compound & space group & system & method & remark & result \\
\hline
monoclinic BaTiS4 (001) surface & C2/c, monoclinic & 8.3 Å thick film & PET-MAD-S 1.6 (machine-learned potential) & - & E_surf 0.32 J m⁻² \\
SnTe3 & P4/nmm & (100) surface, 8.8 Å film & r²SCAN & - & avg. NN distance r_NN 2.904 Å; film thickness measured between the outermost atomic centers 7.091 Å; shortest interatomic distance 2.690 Å \\
TaRu5Al4 & P4/mmm & neutral Ru-on-Ta antisite, 40-atom cell & PBEsol & - & density of states within about 0.4 eV of the Fermi energy 0.676 states/eV per atom \\
monoclinic Ba3Zn2Sn4 & C2/m, monoclinic & - & PBEsol & - & cell volume per atom 31.5 Å3/atom \\
tetragonal MoRhPt (110) surface & I4mm, tetragonal & 7.7 Å thick film & r²SCAN & - & E_surf 2.71 J m⁻² \\
vacancy-ordered double perovskite Cs2SnBr6 & - & - & PBEsol & - & calculated band gap 1.26 eV \\
tetragonal Sc5Ru4In & P4/mmm, tetragonal & - & HISS & - & calculated band gap 0.00 eV \\
tetragonal Hf2Ni2Au (100) surface & P4/mbm, tetragonal & 10.4 Å thick film & r²SCAN & - & electron work function 3.71 eV \\
Hf2SiAsTe2 & - & neutral silicon vacancy defect (v_Si) in a sheet, supercell of 54 atoms & HSE06 & doubtful & electron work function 4.51 eV \\
tetragonal MgTaN2 (101) surface & I4_1/amd, tetragonal & 11.5 Å thick film & HSE06 & - & electron work function 2.82 eV \\
ScPdIn2 & Cmcm & (001) surface, 3.6 Å film & HSE06 & - & density of states within about 0.2 eV of the Fermi energy 1.044 states/eV per atom \\
MoSi2-type Cr2Al & - & substitutional hafnium on the chromium site (Hf_Cr), site fraction 1/18 & r2SCAN+rVV10 & - & substitution energy 1.13 eV \\
tetragonal Hf5Te4 (110) surface & I4/m, tetragonal & 22.5 Å thick film & r2SCAN+rVV10 & - & density of states within about 0.2 eV of the Fermi energy 0.497 states/eV per atom \\
orthorhombic Ru2Ni3Al5 (100) surface & Cmmm, orthorhombic & 6.1 Å thick film & HISS & - & electron work function 4.73 eV \\
monoclinic AgGe2As3 & Cc, monoclinic & - & LDA & doubtful: it includes the strain energy of another functional's geometry & formation energy 0.07 eV/atom \\
tetragonal La2AgCu3As4 & P-4m2, tetragonal & neutral copper vacancy defect (v_Cu) (4-fold site), supercell of 30 atoms & PBEsol & - & density of states within about 0.4 eV of the Fermi energy 0.215 states/eV per atom \\
rhombohedral WCo4NiSi9 & R3m, rhombohedral & - & r²SCAN & - & density of states within about 0.4 eV of the Fermi energy 0.297 states/eV per atom \\
rhombohedral Hf2C & R-3m, rhombohedral & - & mBEEF & doubtful: it includes the strain energy of another functional's geometry & formation energy -0.73 eV/atom \\
triclinic CaGe2O5 & P-1, triclinic & substitutional iridium on the germanium site (Ir_Ge) (site 3 of 3), site fraction 1/8 & HSE06 & - & a 5.356 Å; cell parameter along the b axis 5.678 Å; cell length c 6.898 Å; mean dopant-site bond length (CN = 4) 1.900 Å; volume change per atom 0.157 % \\
trigonal Ca3AuSn3Ge2 & P31m, trigonal & - & r²SCAN & - & density of states within about 0.4 eV of the Fermi energy 0.375 states/eV per atom \\
rhombohedral Ge5SSe3Te (11-20) surface & R3m, rhombohedral & 5.9 Å thick film & r²SCAN & - & E_surf 0.32 J m⁻² \\
orthorhombic CaZnO2 & Pnma, orthorhombic & - & LDA & doubtful: it includes the strain energy of another functional's geometry & formation energy -2.53 eV/atom \\
rhombohedral Ti2ZrMoC4 (11-20) surface & R3m, rhombohedral & 4.7 Å thick film & r²SCAN & - & electron work function 3.95 eV \\
rhombohedral In5NAs3Sb & R3m, rhombohedral & - & vdW-DF3-opt2 & - & density of states within about 0.4 eV of the Fermi energy 0.110 states/eV per atom \\